Simulation summary

According to PBEsol+D3(BJ), Cd2SSe (11-20) [P3m1, #156] (8.6-Å-thick slab) has an E_vac − E_VBM of 6.00 eV.